Simulation summary

tetragonal K₃InI₄ (space group I4/mmm); r2SCAN; calculated E_g: 2.54 eV
GaBP2 (space group P-4m2), +2.4% biaxial strain in the (110) plane; PBEsol; calculated E_g: 0.00 eV
orthorhombic ZrVNb₂N₄ (space group Pmm2); WC; calculated E_g: 0.00 eV
triclinic disodium disulfide (space group P1̄); B1WC; calculated E_g: 2.76 eV